Simulation summary

Crystal  Space group  Method  Result
MgAuGa  Pnma  r2SCAN  net magnetic moment μ 0.0 μB/atom
Ti8Nb3SbO26  P2/m  r2SCAN+U  average volume per atom 13 Å3/atom